Simulation summary

At the HSE06 hybrid DFT level, NaRhUSe3 (space group No. 63) shows a calculated E_gap of 0.00 eV.
According to r2SCAN meta-GGA, MgHf2Co2Ir2Al (space group No. 115) has a single-crystal elastic constant C11 of 297 GPa, a single-crystal elastic constant C12 of 100 GPa, a single-crystal elastic constant C13 of 137 GPa, a single-crystal elastic constant C33 of 257 GPa, a single-crystal elastic constant C44 of 104 GPa and a single-crystal elastic constant C66 of 61.6 GPa.
According to r2SCAN meta-GGA, NdPtSb (space group P63mc) has a DOS at the Fermi level (SOC included) of 0.24 per eV per atom.
According to r2SCAN meta-GGA, BaPt2S3 (space group P41212) has a single-crystal elastic constant C11 of 126 GPa, a single-crystal elastic constant C12 of 50.2 GPa, a single-crystal elastic constant C13 of 44.2 GPa, a single-crystal elastic constant C33 of 119 GPa, a single-crystal elastic constant C44 of 9.1 GPa and a single-crystal elastic constant C66 of 22.9 GPa.
At the r2SCAN meta-GGA level, Ba3Cu2P4 (space group C2/m) shows an absorption cross section per particle volume (C_abs/V) for a small sphere immersed in water, 400 to 700 nm of 14 μm²/μm³ and an absorption cross section per particle volume (C_abs/V) for a small sphere immersed in water, 700 to 1350 nm of 8.8 μm²/μm³.
At the r2SCAN meta-GGA level, Y3Pt8In (space group No. 160) shows an absorption cross section per particle volume (C_abs/V) for a small sphere immersed in water, 400 to 700 nm of 12 μm²/μm³ and an absorption cross section per particle volume (C_abs/V) for a small sphere immersed in water, 700 to 1350 nm of 5.1 μm²/μm³.
At the r2SCAN meta-GGA level, SrF3 (space group No. 63) shows a single-crystal elastic constant C11 of 113 GPa, a single-crystal elastic constant C12 of 81.4 GPa, a single-crystal elastic constant C13 of 23.9 GPa, a single-crystal elastic constant C22 of 106 GPa, a single-crystal elastic constant C23 of 42.4 GPa and a single-crystal elastic constant C33 of 87.8 GPa.
At the r2SCAN meta-GGA level, La2RhPdP2 (space group No. 187) shows a La 5d orbital occupancy per atom of 2.0, a centre of gravity of the occupied La 5d states with respect to the Fermi energy of -2.73 eV, a La 4f orbital occupancy per atom of 0.2, a centre of gravity of the occupied La 4f states with respect to the Fermi energy of -1.80 eV, a Rh 4d orbital occupancy per atom of 8.4 and a centre of gravity of the occupied Rh 4d states with respect to the Fermi energy of -2.34 eV.
According to r2SCAN meta-GGA, Li2US3 (space group No. 12) has an unsigned on-site spin magnetic moment (U, w/ SOC) of 1.77 μ_B and a total spin magnetic moment with spin-orbit coupling of 1.88 μB per formula unit.
At the r2SCAN+U+rVV10 level, C3H7MnNO7 (space group No. 19) shows an electric field gradient (EFG) Vzz at nitrogen nuclei of 8.89 ×10²¹ V/m², an asymmetry parameter of the electric field gradient at N of 0.14, a magnitude of e²qQ/h at the N site of 4.39 MHz, a highest zero-field quadrupole resonance frequency of the N nuclei of 3.45 MHz, an electric field gradient (EFG) Vzz at manganese nuclei of -1.23 ×10²¹ V/m² and an asymmetry parameter of the electric field gradient at Mn of 0.49.
According to r2SCAN meta-GGA, ZrFe4Ag (space group No. 216) has an electric field gradient (EFG) Vzz at zirconium nuclei of 0.00 ×10²¹ V/m², an electric field gradient (EFG) Vzz at iron nuclei of -6.88 ×10²¹ V/m², an asymmetry parameter of the electric field gradient at Fe of 0.00 and an electric field gradient (EFG) Vzz at silver nuclei of 0.00 ×10²¹ V/m².
At the r2SCAN+U level, quadruple perovskite LaCu3Mn4O12 shows a Cu local moment of -0.65 μ_B, a Mn local moment of 2.91 μ_B and an O local moment of -0.11 μ_B.